Crystal & Space group & Functional & Result \\
\hline
Li2Cu2SiTe3Se & Pnma & r²SCAN & density 4.95 g/cm³; cohesive energy 3.29 eV/atom \\
Y$_{3}$Si$_{4}$ & Cmcm & r2SCAN+rVV10 & density 4.41 g/cm³; energy above competing phases 42 meV/atom; cohesive energy 5.40 eV/atom; states at Fermi level 0.30 per eV per atom \\
AgK$_{3}$Te & R3c & r2SCAN+rVV10 & density 2.39 g/cm³; energy above competing phases 215 meV/atom; cohesive energy 2.20 eV/atom \\
Cs$_{2}$Se$_{3}$S & P2$_{1}$/c & r2SCAN+rVV10 & density 4.05 g/cm³; energy above competing phases 37 meV/atom; cohesive energy 2.95 eV/atom \\
TcMo$_{2}$TaSc$_{17}$O$_{36}$ & P1 & r²SCAN & density 4.67 g/cm³; energy above competing phases 19 meV/atom; cohesive energy 6.89 eV/atom \\
Sc$_{2}$TeSe$_{2}$ & Fdd2 & r2SCAN+rVV10 & density 4.85 g/cm³; energy above competing phases 17 meV/atom; cohesive energy 5.05 eV/atom \\
K3Th4Ir10Si10 & I4/mmm & r2SCAN+rVV10 & density 9.28 g/cm³; cohesive energy 6.60 eV/atom; states at Fermi level 0.459 per eV per atom \\
In$_{2}$Ca$_{3}$N$_{3}$ & I4/mmm & r²SCAN & density 4.61 g/cm³; cohesive energy 3.82 eV/atom; states at Fermi level 0.24 per eV per atom \\
Nb$_{2}$CrAsTe$_{3}$ & P2$_{1}$/m & r²SCAN & density 6.72 g/cm³; energy above competing phases 46 meV/atom; cohesive energy 4.27 eV/atom; states at Fermi level 0.36 per eV per atom \\
Zn$_{6}$La$_{12}$CsGe$_{5}$AsO$_{13}$ & Pm & r²SCAN & density 6.27 g/cm³; energy above competing phases 15 meV/atom; cohesive energy 5.43 eV/atom \\
PbCd$_{2}$Ti$_{10}$B$_{16}$ & P3m1 & PBEsol & density 5.97 g/cm³; energy above competing phases 24 meV/atom; states at Fermi level 0.24 per eV per atom \\
SrSi$_{7}$P$_{10}$ & P1 & r²SCAN & density 2.69 g/cm³; energy above competing phases -5 meV/atom; cohesive energy 4.14 eV/atom \\